r2SCAN meta-GGA gives SrCu2GeP [I4mm] an EFG Vzz (P) of 5.17 ×10²¹ V/m² and an asymmetry parameter of the electric field gradient at P of 0.00. r2SCAN+rVV10 gives LiAg5Br8 [I-4] an interband ε2 at 0.5 eV of 12, an interband ε2 at 0.75 eV of 6.2, an interband ε2 at 1 eV of 3.5, an interband ε2 at 1.25 eV of 3.0, an interband ε2 at 1.5 eV of 2.0 and an interband ε2 at 2 eV of 0.65. r2SCAN meta-GGA predicts that Ca7Mg3 [C2/m] has a stiffness matrix element C11 of 38.2 GPa, a stiffness matrix element C12 of 18.3 GPa, a stiffness matrix element C13 of 10.4 GPa, a stiffness matrix element C22 of 33.8 GPa, a stiffness matrix element C23 of 11.9 GPa and a stiffness matrix element C33 of 37.4 GPa. r2SCAN meta-GGA gives Zr5CN4 [R-3m] a bulk modulus B of 255 GPa.